Simulation summary

r2SCAN meta-GGA gives the (10-11) surface of Ba5Al5Sn in P-6m2 (ending in BaAl over Ba) a work function of 2.45 eV. r2SCAN meta-GGA predicts that the (112) surface of Ti2Pt2GaBi in I-42d (ending in GaBi over Pt) has a work function of 4.69 eV. r2SCAN meta-GGA gives the (001) surface of La2Y2Sn2O in I4/mmm (ending in La over Sn) a work function of 2.27 eV. r2SCAN meta-GGA predicts that bcc Tl(100) (outermost layer a half layer of Tl, subsurface Tl) has a work function of 3.53 eV. Experimentally, Tl (β, Im-3m) has a work function of 3.78 eV (polycrystal, 533 K, photoemission). r2SCAN meta-GGA gives the (0001) surface of Mg2Rh3Te in P-3m1 (ending in half a plane of Te over Rh) a work function of 4.48 eV. r2SCAN meta-GGA predicts that MgZrZnGa(001) in Pmmm (outermost layer MgZn, subsurface ZrGa) has a work function of 3.55 eV. r2SCAN meta-GGA predicts that the (011) surface of Ru7IrO16 in Immm (ending in Ru over O, RuO2, O, Ru, O and IrO2) has a work function of 4.41 eV. r2SCAN meta-GGA predicts that ScTi₃N₄(110) in Cmmm (outermost layer a half layer of ScTi, subsurface 2 N) has a work function of 3.63 eV.